Simulation summary

the (010) surface of θ (C2/m) Al2O3, with water at a chemical potential of -1.5 eV from a free molecule's energy at 0 K, lowest termination found
functional: r2SCAN+rVV10
remark: not checked against measurements
H2O coverage: 4.7 H2O per nm²